Computed values

Calculations on IrNi (space group R-3m) with r²SCAN yield a theoretical band gap of 0.00 eV.
With r2SCAN+U+rVV10, we obtain for YCoTiI7 (space group P2/c) (remark: the magnetic order is undecided) a largest atomic moment of 2.63 μB, a magnetisation of 0.02 T and a lead of parallel spins over the best other order of -5 meV per magnetic atom.
Calculations on Be3P2 (beryllium phosphide) (space group P63/mmc) with AFQMC on cohesion (with the RPA's size correction) yield a cohesive energy by AFQMC of 3.70 eV per atom and a share of the cohesive energy that comes from correlation of 35 %.
With r2SCAN+U, we obtain for CoNiMgO4 (space group Imma) a shear modulus of 90 GPa and a Young's modulus of 225 GPa.